Calculated properties

tetragonal AuIr<sub>3</sub>Y<sub>4</sub> (P4/mmm) | HSE06 | B<sub>0</sub>: 124 GPa
orthorhombic C<sub>3</sub>GeSi<sub>3</sub>Sn (Amm2) | PET-OMat-S (machine-learned potential) | B<sub>0</sub>: 131 GPa
HfBi2Sb (Cmc21) | r2SCAN | B<sub>0</sub>: 70 GPa
NiPt2Ag5 (Cmmm) | PBEsol | B<sub>0</sub>: 162 GPa